Q: What does HSE06 give for interstitial copper near the interface of SiO2 on Si3N4 (0.5 Å into the amorphous SiO2 from interface 2, bonded to 2 N + 2 O at charge +2, bonded to 1 N + 1 O + 2 Si at charge -1) (remark: one site in one model; a metastable level; not converged with the cell's size; this method missed its lab check)?
A: The (0/-1) charge transition level above the a-Si3N4 VBM is 2.86 eV, the separation between the amorphous Si3N4 conduction-band edge and the 0/-1 trap level, EC − Et is 1.58 eV, the (0/-1) charge transition level above the a-SiO2 VBM is 5.20 eV and the separation between the amorphous SiO2 conduction-band edge and the 0/-1 trap level, EC − Et is 2.28 eV.